Simulation summary

HISS gives ZrFeSi (P4/nmm) a DOS near EF (about ±0.2 eV) of 0.299 states/eV per atom, a Voigt–Reuss–Hill shear modulus of 105.6 GPa, a polycrystalline Young's modulus (Hill) of 258.4 GPa, an elastic tensor component C11 of 326.4 GPa, an elastic tensor component C12 of 96.01 GPa and an elastic tensor component C13 of 82.15 GPa. DFT (r2SCAN) predicts that GaGe (F-43m) (on the lattice of SnGe) has a theoretical bandgap energy of 0.00 eV. HSE06+D3(BJ) gives C₁₂H₁₄N₄O₆Zn (P1̄) (external pressure of 2 GPa) an electron effective mass of 1.52 mₑ. hybrid DFT (HSE06) gives K₃TaSeTe₃ (R3m) (uniaxially strained by +1% along [0001]) a lattice constant a of 12.26 Å, a length of lattice vector c of 7.165 Å, a calculated density of 4.056 g/cc, a ⟨dNN⟩ of 2.804 Å, a shortest Se–X distance (X in the first shell) of 2.360 Å and a d_max from Se to its first coordination shell of 2.360 Å. PET-OMAD-S (machine-learned potential) predicts that a freestanding sheet of GeScGaTe₄ has a formation energy of -0.49 eV atom⁻¹. hybrid DFT (HSE06) predicts that U₂Ta intermetallic (P6/mmm) has a volume per atom of 18.9 Å^3/atom. hybrid DFT (HSE06) gives the actinium cadmium bismuth oxide AcCd₂BiO₆ (R3) (R3 ordering, 40% unlike pairs) a calculated density of 8.334 g/cc, a ⟨dNN⟩ of 2.163 Å, a lattice constant a of 5.931 Å and a length of lattice vector c of 29.70 Å. PET-MAD-S 1.6 (machine-learned potential) predicts that Ga₄NPSb₂ (R3m) has a wavenumber of the lowest-lying optical phonon at the Brillouin zone centre (negative if imaginary) of 36.96 1/cm. EAM (force field) predicts that Pt₇Ni intermetallic (Fm3̄m) (uniaxially strained by -1% along [111]) has an E(ε) − E(0) of 1.178 meV atom⁻¹ and a uniaxial normal stress (compression negative) of -2.612 GPa. r2SCAN+D3(BJ) gives C4H5BrN2O (P-1) a wavenumber of the lowest-lying optical phonon at the Brillouin zone centre (negative if imaginary) of 33.44 1/cm. PET-OMat-S (machine-learned potential) predicts that the yttrium iron indium sulfide Y₃FeInS₇ (P6₃) has a Voigt–Reuss–Hill shear modulus of 29.82 GPa, a polycrystalline Young's modulus (Hill) of 77.29 GPa, an elastic tensor component C11 of 101.8 GPa, an elastic tensor component C12 of 39.91 GPa, an elastic tensor component C13 of 42.95 GPa and an elastic tensor component C33 of 113.8 GPa. SevenNet-0 (machine-learned potential) gives LaIrAl6 (P4/mmm) a bulk modulus K of 92 GPa. GAM gives the magnesium vanadium oxide Mg₂V₃O₈ (C2/m) (biaxial ε∥ = +3%, (001) plane) a magnetization M of 0.08 μ_B/atom. SevenNet-l3i5 (machine-learned potential) gives Ba₉Te₂SeC₉ (P6̄2m) (remark: without LO-TO splitting) a top zone-centre optical mode of 1722 1/cm. DFT (PBEsol) gives TiSiP (P4/nmm) (+1% uniaxial strain along [110]) a volume per atom of 14.5 Å^3/atom. DFT (PBEsol) gives GeI₂ (P6₃mc) an electron effective mass of 0.28 mₑ. MACE-MPA-0 (machine-learned potential) gives TaNb2W4Ti (R-3m) a volume per atom of 16.9 Å^3/atom. DFT (PBEsol) gives Sc3CuO (Cmcm) a DOS near EF (about ±0.2 eV) of 0.869 states/eV per atom. DFT (r2SCAN) predicts that Pb₄SnSeTe₄ (I4/mmm) has an electron effective mass of 0.25 mₑ. DFT (r2SCAN) gives the potassium barium antimonide KBaSb (P6̄2m) a hole eff. mass (directional harmonic avg.) of 0.345 mₑ, a Voigt–Reuss–Hill shear modulus of 13.60 GPa, a polycrystalline Young's modulus (Hill) of 34.26 GPa, an elastic tensor component C11 of 40.00 GPa and an elastic tensor component C12 of 16.08 GPa. OFR2 gives PtCoNi₂Al₄ intermetallic (Amm2) a magnetization M of 0.08 μ_B/atom. DFT (PBEsol) predicts that the barium lead chloride BaPbCl₄ (P4/mmm) has a Debye temperature (elastic) of 177.9 K. DFT (PBEsol) gives MnNiSi (Cm) an average distance from the Ni site to its 8 nearest neighbors of 2.453 Å. r2SCAN+rVV10 gives the zirconium molybdenum tin selenide ZrMo₂SnSe₈ (P2/m) (external pressure of 1 GPa) a lattice constant a of 6.242 Å, a b-axis lattice constant of 3.587 Å, a length of lattice vector c of 12.13 Å, a calculated density of 6.318 g/cc, a ⟨dNN⟩ of 2.617 Å and a shortest Mo–X distance (X in the first shell) of 2.581 Å.